Simulation summary

[DFT (LDA)] perovskite CaTiO3 with 2 Ta substituting for Ti and 1 Ca vacancy per 8 formula units, most favorable arrangement found, cell and ions relaxed, space group P1, referred to pseudo-cubic axes a ≤ b ≤ c (remark: not checked against measurements; the perovskite cell's tilts and polarity may come from its cation order): mean bond angle at the anions that join octahedra = 153.0 degrees, largest deviation of a cell angle from 90° = 1.3 degrees